Computed values

Crystal	Case	Functional	Remark	0 K thermochemical threshold energy [eV]
dissociative electron capture by gaseous SnF₂(NH₂)₂ to give SnF(NH₂)₂⁻ and atomic fluorine	-	B2GP-PLYP-D3(BJ)//ωB97X-D3(BJ)	not checked against measurements	2.25
dipolar dissociation (DD) channel e⁻ + Ga(O₂CH)₃ → [O₂CH]⁻ + [Ga(O₂CH)₂]⁺ + e⁻ (gas phase)	-	B2GP-PLYP-D3(BJ)//ωB97X-D3(BJ)	not checked against measurements	8.25
the gas-phase ion-pair formation e⁻ + Si(OH)(OEt)3 → Si(OH)(OEt)2⁺ + OEt⁻ + e⁻	-	B2GP-PLYP-D3(BJ)//ωB97X-D3(BJ)	not checked against measurements	9.68
Cl⁻ formation from gaseous HfCl₄ by electron-induced ion-pair dissociation, leaving HfCl₃⁺	-	B2GP-PLYP-D3(BJ)//ωB97X-D3(BJ)	not checked against measurements	9.50
gas-phase dissociative ionization e⁻ + InH(OMe)2 → In(OMe)2⁺ + H + 2 e⁻	-	CCSD(T)//ωB97X-D3(BJ)	not checked against measurements	10.32
gas-phase reaction e + InH₃(OH₂) → InH₃⁺ + H₂O + 2e (dissociative ionization, cation as a weakly bound fragment complex)	-	B2GP-PLYP-D3(BJ)//ωB97X-D3(BJ)	not checked against measurements	9.90
gas-phase dissociative electron attachment e⁻ + AlCl2(SMe) → AlCl(SMe) + Cl⁻	-	ωB97M-V//ωB97X-D3(BJ)	not checked against measurements	1.49
the gas-phase dissociative ionization e⁻ + TaO(OMe)2 → Ta(OMe)2⁺ + O + 2 e⁻	-	B2GP-PLYP-D3(BJ)//ωB97X-D3(BJ)	not checked against measurements; a ground state's spin is unsure	14.35
the gas-phase ion-pair formation e⁻ + WOF4(AsH3) → WOF3(AsH3)⁺ + F⁻ + e⁻	-	PBE0-D3(BJ)//ωB97X-D3(BJ)	not checked against measurements	9.27
gas-phase ion-pair formation e⁻ + AlMe3(py) → AlMe2(py)⁺ + CH3⁻ + e⁻	py: pyridine	r2SCAN-D4//ωB97X-D3(BJ)	not checked against measurements	8.02
O⁻ formation from gaseous COBr by electron-induced ion-pair dissociation, leaving CBr⁺	-	r2SCAN-D4//ωB97X-D3(BJ)	not checked against measurements	15.11
dissociative electron capture by gaseous MoOS to give MoS⁻ and atomic oxygen	-	r2SCAN-D4//ωB97X-D3(BJ)	not checked against measurements	4.84
gas-phase negative ion formation via e⁻ + NbI₅ → NbI₄ + I⁻	-	B2GP-PLYP-D3(BJ)//ωB97X-D3(BJ)	not checked against measurements	-1.17
the gas-phase ion-pair formation e⁻ + WF3(NH2) → WF3⁺ + NH2⁻ + e⁻	-	CCSD(T)//ωB97X-D3(BJ)	not checked against measurements; a ground state's spin is unsure	11.60
gas-phase DI process e⁻ + SiH(NiPr₂) → 2e⁻ + SiH⁺ + NiPr₂	-	PBE0-D3(BJ)//ωB97X-D3(BJ)	not checked against measurements	11.97
dissociative electron attachment to gas-phase FeBr yielding Br⁻ and Fe	-	ωB97M-V//ωB97X-D3(BJ)	not checked against measurements; a ground state's spin is unsure	-0.58
the gas-phase ion-pair formation e⁻ + Zr(OtBu) → Zr⁺ + OtBu⁻ + e⁻	-	r2SCAN-D4//ωB97X-D3(BJ)	not checked against measurements; an atom's spin-orbit lowering may be too small	9.50
electron-impact cracking of CF₃CF=CH₂ gas to H⁺ + CF₃CFCH + 2e⁻	parent molecule: 2,3,3,3-tetrafluoropropene	PBE0-D3(BJ)//ωB97X-D3(BJ)	-	18.43
gas-phase ion-pair formation e⁻ + SiMe(OEt) → Si(OEt)⁺ + CH3⁻ + e⁻	-	B2GP-PLYP-D3(BJ)//ωB97X-D3(BJ)	not checked against measurements	9.13
the gas-phase dissociative ionization e⁻ + NbI2 → NbI + I⁺ + 2 e⁻	-	ωB97M-V//ωB97X-D3(BJ)	not checked against measurements; includes a large, rough spin-orbit shift	13.70
the gas-phase ion-pair formation e⁻ + ZrMeF3 → ZrF3⁺ + CH3⁻ + e⁻	-	ωB97M-V//ωB97X-D3(BJ)	not checked against measurements	11.00
I⁻ formation from gaseous SiHBrI by electron-induced ion-pair dissociation, leaving SiHBr⁺	-	PBE0-D3(BJ)//ωB97X-D3(BJ)	not checked against measurements	8.04
electron-impact ion-pair formation from gas-phase Pd(OH) giving Pd⁺ + OH⁻	-	CCSD(T)//ωB97X-D3(BJ)	not checked against measurements	8.79
the gas-phase dissociative electron attachment e⁻ + TaCl3I → TaCl2I + Cl⁻	-	B2GP-PLYP-D3(BJ)//ωB97X-D3(BJ)	not checked against measurements; a ground state's spin is unsure	1.02